Task: estimate the DFT (r2SCAN) result for Ca$_{3}$SrGe$_{4}$O$_{12}$ in No. 6.
Answer: electron effective mass 0.48 m_e

Task: estimate the vdW-DF2 result for Na$_{2}$SeS in No. 186 ((10$\bar{1}$0)-plane biaxial strain: +0.8%).
Answer: electron effective mass 0.36 m_e

Task: estimate the DFT (r2SCAN) result for Cd6MgZnS6Se2 in Fmm2 (+1.2% biaxial strain in the (010) plane).
Answer: electron effective mass 0.16 m_e

Q: What does DFT-LDA give for SrPtCl6 in R-3m (remark: doubtful)?
A: The electron effective mass is 0.39 m_e.

Task: estimate the DFT (r2SCAN) result for BiNbO4 in I41/a.
Answer: electron effective mass 1.01 m_e

Q: What does r2SCAN+rVV10 give for C$_{7}$H$_{11}$NO$_{4}$ in No. 4 (P = 2 GPa) (remark: doubtful)?
A: The electron effective mass is 3.80 m_e.

Task: estimate the HLE17 result for K$_{2}$CN$_{2}$ in No. 12.
Answer: electron effective mass 0.73 m_e

Q: What does PBEsol+D3(BJ) give for SiC in No. 156 (+2% strain applied along the [1$\bar{1}$00] axis)?
A: The electron effective mass is 0.35 m_e.
In the lab, unstrained SiC (phase not stated) shows an electron mass of 0.6 m_e (mean value).